DFT results

monoclinic Ba2 C4 Ca1 Cd1 O12 (Pm, #6) by PBEsol+D3(BJ) (remark: doubtful: it includes the strain energy of another functional's geometry) → formation enthalpy -2.26 eV per atom
monoclinic O2 Si1 (C2, #5), -1.6% (010) biaxial strain by Tersoff (force field) → elastic strain energy 3.029 meV atom⁻¹, half-trace of the in-plane stress tensor (compression negative) -1.857 GPa